First-principles data

Task: estimate the HSE06 on r²SCAN+rVV10 geometries result for a free-standing (100) film of 6 cation layers cut from non-polar orthorhombic (Pbcn) HfO2 (indexed on a 4.9 × 5.7 × 5.2 Å cell, with 2 H2O taken up on each face per 30 Å² cell) (remark: not checked against measurements).
Answer: energy with respect to the bulk monoclinic (P21/c) phase and isolated H₂O at 0 K 62.5 meV per cation and E_rel of the parent crystal (reference: bulk monoclinic P21/c) 65.5 meV per cation

Q: What does PBEsol on r²SCAN+rVV10 geometries give for a free-standing (-111) film of 5 cation layers cut from monoclinic (P21/c) ZrO2 (with 6 H2O taken up on each face per 44 Å² cell) (remark: not checked against measurements)?
A: The energy with respect to the bulk monoclinic (P21/c) phase and isolated H₂O at 0 K is -267.6 meV per cation.

Task: estimate the r²SCAN on r²SCAN+rVV10 geometries result for a free-standing (100) slab of monoclinic (P21/c) Hf₀.₅Zr₀.₅O₂ with 6 cation layers (layered Hf/Zr ordering, 3 adsorbed H₂O per face, 27 Å² surface cell) (remark: not checked against measurements).
Answer: energy with respect to the bulk monoclinic (P21/c) phase and isolated H₂O at 0 K -124.7 meV per cation